Simulation summary

Task: estimate the vdW-DF3-opt1 result for Pt2TaHfSi2 (Pmn21, no. 31).
Answer: calculated band gap 0.0 eV

Task: estimate the DFT (r2SCAN) result for BiIn2LiS2 (I-4m2, no. 119).
Answer: bulk modulus 37 GPa

Task: estimate the DFT (PBEsol) result for Sn5Se6 (010) (C2/m, no. 12) (12.3 Å film).
Answer: mean distance to the nearest neighbour 2.733 Å, distance between the film's outermost nuclei 10.19 Å and shortest distance between two atoms 2.564 Å

Q: What does HSE12s+SOC give for orthorhombic GaLuO3 (001) (10.3 Å film)?
A: The calculated smallest direct gap is 4.526 eV.

Task: estimate the r2SCAN+SOC result for a neutral native Au interstitial in Au7Pt (Fm-3m, no. 225) (32-atom cell).
Answer: density of states within about 0.4 eV of the Fermi level 0.284 states/eV per atom

Task: estimate the hybrid DFT (HSE06) result for BiNa2Cs (R-3m, no. 166).
Answer: calculated widest gap near the Fermi level 0.347 eV and calculated gap between filled and empty levels 0.347 eV

Q: What does hybrid DFT (HSE06) give for the (100) surface of FrCdP (P4/nmm) (6.7 Å film)?
A: The calculated smallest direct gap is 0.898 eV.

Q: What does r2SCAN+D4 give for H at the F position in strontium monofluorophosphate (SrPO3F) (P21/c, no. 14) (1 in 4)?
A: The substitution energy is 3.8 eV.

Q: What does SCAN give for a neutral As vacancy (next to 4 As, 4 Nb and 1 Ti) in TiNbSi2As2 (P4mm) (24-atom cell)?
A: The density of states within about 0.4 eV of the Fermi level is 0.387 states/eV per atom.

Q: What does hybrid DFT (HSE06) give for Ag2PdBa (11-20) (R-3m, no. 166) (4.6 Å film)?
A: The calculated band gap is 0.0 eV.

Task: estimate the MACE-MPA-0 (machine-learned potential) result for GaPd2RhSc4 (R-3m, no. 166).
Answer: lowest optical phonon at the zone centre (negative if imaginary) 66.65 cm⁻¹

Task: estimate the r2SCAN+SOC result for PtBa2 (11-20) (R-3m, no. 166) (6.8 Å film).
Answer: work function 2.3 eV